First-principles data

substitutional N on the O site near the interface of Al2O3 on Al0.25Ga0.75N(0001), 1.7 Å into the amorphous Al2O3 from interface 2, the N face, (000-1), of Al0.25Ga0.75N against Al2O3, at a site bonded to 3 Al, Fermi level at the VBM of Al0.25Ga0.75N, against N2 molecules and O2 molecules by DFT (r2SCAN) (remark: one site in one model; the defect moves or rebonds away from this site; not checked against measurements) -> formation energy (charge -1) 5.94 eV
a-In–Ga–Zn–O with cation ratio In:Ga:Zn = 3:2:1, In atom (bonded to 5 O; 3.71 Å from the defect) at an O vacancy (charge +2; the missing O was bonded to 1 In, 1 Ga and 1 Zn; nearest metals Ga at 2.2 Å, In at 2.5 Å, Zn at 2.6 Å, In at 3.1 Å and Ga at 3.5 Å) by DFT (r2SCAN) (remark: not checked against measurements; a learned potential made the glass; without the cell's charged background, about 0.2 eV higher per unit of positive charge; with the core hole its sign may differ) -> initial-state In 1s binding-energy shift (relative to its element's mean in the defect-free film) 0.56 eV, initial-state In 1s binding-energy shift (relative to the same atom without the defect) 0.40 eV
amorphous gallium-zinc oxide (5:1 Ga:Zn), Zn atom (bonded to 4 O and 1 H; to 4 O without the defect; 2.06 Å from the defect) at interstitial H (charge -1; as H on metal; nearest metals Ga at 1.5 Å, Zn at 2.1 Å, Ga at 2.5 Å, Ga at 2.8 Å and Ga at 2.9 Å) by HSE06 on r²SCAN geometries (remark: such values missed their lab check; a learned potential made the glass; usually not the lowest form at this charge) -> quadrupole coupling C_Q of ⁶⁷Zn 20.9 MHz
Si(100) 2×1 with both atoms of every dimer bearing one I, etch step F(g) → F (on its neighbour Si), with none of the surface's bonds parted (the first reaction of F• near the Si-Si dimer bond of (*Si)2(*SiI)SiI), surface area of 1.18 nm² per cell by rev-vdW-DF2//r²SCAN+rVV10 (remark: not checked against measurements; includes the strain of a crowded layer; its electronic state is in doubt) -> reaction energy (from the separated reactants to the product) -3.27 eV
amorphous Si3N4 surface bearing 4.3 F nm⁻² and 4.3 NH nm⁻², surface N atom (bonded to H and 2 Si, and to Zr of the adsorbate; 0.8 Å below the adsorbate-free surface's top heavy atom) beside intact adsorbed ZrCl4, at a coverage of 0.86/nm² by r²SCAN on r²SCAN+rVV10 geometries (remark: one small patch, and a learned potential made the glass; the surface is metastable, as it has a lower form) -> Bader charge of N (ground state) -1.95 e, Bader charge of N (with the core hole, counting its charge) -1.58 e
the reaction CH3F* → CH3* + F* on Al/Ru-terminated RuAl(110) by rev-vdW-DF2 (remark: this method missed its lab check; the saddle is mainly another motion than the bond's breaking; further bonds break past the saddle) -> activation barrier from the adsorbed reactant 0.51 eV, energy of the transition state relative to the gas-phase reactant 0.24 eV
hydrogen migration along a Σ5 [001](210) symmetric tilt grain boundary of bcc-Mo by DFT (PBEsol) (remark: the same calculation in r2SCAN missed its lab check) -> migration barrier of the interstitial H (along [001]) 0.35 eV, migration barrier of the interstitial H (along [1-20]) 0.81 eV
hydroxylated monoclinic ZrO2(-111), with 4.5 bridging OH per nm², Cl atom (in Cl3Ti; bonded to Ti, and to Zr of the surface; Cl-Ti 2.38 Å, Cl-surface Zr 2.76 Å) of the adsorbed product of the step O-H* + TiCl4 → O-TiCl3* + HCl, coverage 0.75 per nm² by PBEsol ΔSCF on r²SCAN+rVV10 geometries (remark: not checked against measurements; the product may have lower forms) -> core-level Cl 2p3/2 binding-energy shift (relative to Cl bonded to Ti in gaseous TiCl4) -2.65 eV
amorphous gallium-zinc oxide (1:5 Ga:Zn), O atom (bonded to 4 Zn; 3.89 Å from the defect) at an O vacancy holding two H (charge 0; as two H on metals; the missing O was bonded to 4 Zn; nearest metals Zn at 1.6 Å, Zn at 2.1 Å, Zn at 2.1 Å, Zn at 2.7 Å and Zn at 3.5 Å) by HSE06 on r²SCAN geometries (remark: such values missed their lab check; a learned potential made the glass; includes a lasting rearrangement of the glass) -> quadrupole coupling C_Q of ¹⁷O 1.82 MHz
amorphous In-Ga-Zn oxide (In:Ga:Zn = 1:2:1), Ga atom (bonded to 4 O and 1 H; to 4 O without the defect; 1.81 Å from the defect) at interstitial H (charge -1; as H on metal; nearest metals In at 1.7 Å, Ga at 1.8 Å, Ga at 2.5 Å, Zn at 3.1 Å and Ga at 3.4 Å) by DFT (r2SCAN) (remark: such values missed their lab check; a learned potential made the glass; usually not the lowest form at this charge; includes a lasting rearrangement of the glass) -> quadrupole coupling C_Q of ⁷¹Ga 18.2 MHz, field-gradient asymmetry η 0.35
SiH3Cl adsorbed on Si-terminated tetragonal WSi2(112) precovered with 12.1 F per nm², 1.24 nm² cell by rev-vdW-DF2 (remark: the surface itself rearranges; an adsorbed state may be short-lived; the layer has a lower arrangement that the search missed; the search may have missed a lower arrangement of the layer; may include a further rebuilding of the surface) -> net Bader charge on the adsorbate 0.04 e, work function change on adsorption -0.32 eV, highest harmonic wavenumber of the adsorbate 2212 cm-1
t-phase ZrO2 (P42/nmc) with 6.25% Er (cation-site basis) and 1.56% compensating O vacancies (O-site basis), in-plane lattice fixed to the polar phase's (001) plane at +2% biaxial strain, most stable orientation of this phase, one Zr30Er2O63 special quasirandom structure by HSE06 on r²SCAN+rVV10 geometries (remark: the same calculation in r2SCAN+rVV10 missed its lab check; the tetragonal cell is distorted, and is tetragonal only on average) -> energy relative to the polar Pca21 film -5.5 meV per formula unit
corundum (alumina), complex formed by Ca at the Al position and La at the Al position (Ca_Al–La_Al), charge -1, atom: Ca with 6 O at 2.05 to 2.35 Å, part of the defect by HSE06 ΔSCF on r²SCAN geometries (remark: such values missed their lab check, which had only other elements) -> core-level Ca 2p binding-energy shift (relative to Ca on Al's site at charge -1) 0.17 eV
gaseous BCl2(iPr-amd), name: dichloro(N,N'-diisopropylacetamidinato)borane by PBE0-D3(BJ)//ωB97X-D3(BJ) (remark: not checked against measurements) -> vertical ionization energy 8.13 eV, adiabatic ionization energy 7.86 eV, adiabatic electron affinity 0.13 eV, anion vertical detachment energy 1.58 eV
aluminum nitride, C at the Al position (C_Al), net magnetization 1 μB (q = +2), 0 μB (q = +1) by hybrid DFT (HSE06) (remark: one vibration describes it poorly; from an extrapolated curve; such values missed their lab check) -> Huang Rhys factor (charge +2, from the geometry of charge +1) 47
ruthenium (P63/mmc), S randomly substituted for Ru, c = 12.0/100 per lattice site by DFT (PBEsol) (remark: many defects may have changed form on relaxing) -> density 11.5 g/cm³, volume change from the perfect crystal with as many sites (uncertain by 0.5 points or more) 1.4 %
H_i in a-In-Si-O (In:Si = 14:1), averaged over sites by HSE06 (relaxed in HSE06) (remark: a learned potential made the glass; not checked against measurements; in r2SCAN it would probably ionise first at some sites) -> lowest single-hop barrier (charge -1, H moves among the metals) 0.82 eV
one adsorbed Al atom on an Nb(100) substrate by r²SCAN+rVV10 -> distance to the nearest Nb atom (at its lowest site) 2.74 Å, height above the clean surface's outermost atom (at its lowest site) 1.48 Å, Bader charge (at its lowest site) -0.10 e, magnitude of its Hirshfeld spin moment (at its lowest site) 0.00 μB
fluorinated anatase TiO2(101) (10.3 F nm⁻²), reaction Ti* + 4 F* + SiI4(g) → Ti vacancy + TiF3I(g) + SiFI3(g) at a top Ti atom (originally bonded to 4 O and 2 F), surface area of 1.16 nm² per cell by ωB97M-V//r²SCAN+rVV10 (remark: r2SCAN+rVV10 missed its lab check on which materials etch) -> overall reaction energy per atom removed 3.40 eV
amorphous indium-zinc oxide (1:2 In:Zn), O atom (bonded to 1 In and 3 Zn; 3.37 Å from the defect) at an O vacancy holding two H (charge 0; as two H on metals; the missing O was bonded to 2 In and 1 Zn; nearest metals Zn at 1.8 Å, In at 1.9 Å, In at 2.4 Å, In at 3.1 Å and Zn at 3.6 Å) by LAK on r²SCAN geometries (remark: such values missed their lab check; a learned potential made the glass) -> quadrupole coupling C_Q of ¹⁷O 2.12 MHz
reaction Cu(Me-amd)* → Cu* + Me-amd* on Al-terminated θ-CuAl2(001) precovered with 6.8 CH3 per nm², 1.46 nm² cell, Me-amd: N,N'-dimethylacetamidinate by rev-vdW-DF2 (remark: this method missed its lab check on clean surfaces' barriers; the surface itself rearranges; the layer rearranges into a higher form than its reference, and a lower one may exist; the saddle has no imaginary mode on a rigid slab) -> activation barrier from the adsorbed reactant 0.21 eV
SnF4 (001), ligand transfer F* + AlCl(CH3)2 → CH3* + AlFCl(CH3), which hands CH3 to a top Sn atom (originally bonded to 6 F), surface area of 1.65 nm² per cell by r²SCAN+rVV10 -> length of the new C-Sn bond in the product 2.10 Å
nitrided SiO2 on Si(001), Si atom (bonded to 1 O at 1.66 Å, 1 N at 1.70 Å and 2 Si at 2.33 to 2.42 Å; bonded to the added N; 1.1 Å into the Si from the interface) at a regular Si-Si bond with added N (charge -1; 1.0 Å into the Si from the interface) in a stack by PBEsol ΔSCF on HSE06 geometries (remark: atoms' shifts narrowly missed their lab check; one small model of the interface; the frozen core made Si's shifts 12% too large in test molecules) -> core-level Si 2p binding-energy shift (relative to the mean line inside the Si without the defect) 0.83 eV, initial-state part of the Si 2p shift (relative to the mean line inside the Si without the defect) 0.25 eV, final-state (screening) part of the Si 2p shift (relative to the mean line inside the Si without the defect) 0.58 eV
the reaction Rh(acac)(cod)* → Rh(acac)* + cod* on Rh(111) precovered with 5.1 O per nm², 1.57 nm² cell, acac: acetylacetonate, cod: 1,5-cyclooctadiene by rev-vdW-DF2 (remark: this method missed its lab check on clean surfaces' barriers; the barrier may be far too high, as the path may not begin at the reactant's lowest pose; the clean surface's value is doubtful; only an estimate, as no saddle converged; it binds differently on the clean surface) -> energy of the transition state less that on the clean surface, both relative to the gas 1.24 eV